First-principles data

| Formula | Space group | Functional | Bulk modulus B [GPa] |
|---|---|---|---|
| HgCd2SSe2 | Cm | r2SCAN | 54 |
| Mg3WAu12 | P4/mmm | SevenNet-l3i5 (machine-learned potential) | 125 |